WNbS4 (R3m, #160), substitutional As on the S site (site 3 of 8), site fraction 1/24
functional: HSE06+D3(BJ)
remark: doubtful: this method may have relaxed the cell to another structure than the given one
DOS near E_F (about ±0.4 eV): 0.267 states/eV per atom

Al3Co2RhHf3 (P-62m, #189)
functional: r2SCAN
V/N: 15.8 A^3/atom

Ga2Ni2ScLa (P-3m1, #164), (11-20)-oriented surface, t_film = 8.5 Å
functional: r2SCAN
computed band gap: 0.00 eV

Hg3AgSbO6 (R-3c, #167)
functional: HSE06
computed band gap: 1.96 eV